Calculated properties

According to r²SCAN+rVV10, K4Ru2OCl10 in No. 139 has a B_0 of 21 GPa.